crystal  space group  functional  cell volume per atom [Å³/atom]
monoclinic TlGeTe2  P21/c, #14  r²SCAN  37.1